Simulation summary

Compound; Space group; Case; Theory; Remark; Result
hcp calcium metal; P6₃/mmc; -; LDA; without LO-TO splitting; highest optical phonon frequency at Γ 158 cm⁻¹
PbSi₃C₃Sn; Pm; biaxially strained by -2% in the (001) plane; r²SCAN; -; "a-axis length 6.044 Å; lattice constant b 3.158 Å; unit-cell parameter c 6.525 Å; density 5.951 g/cm^3; average nearest-neighbor distance ⟨d_NN⟩ 1.974 Å; minimum distance from Sn to its nearest neighbors 2.224 Å"
Pb₃SnSeTe₃; P4/mmm; -; GGA-PBEsol; -; formation enthalpy -0.38 eV/atom
VIr; C2/m; -; HSE06; -; calculated bandgap energy 0.00 eV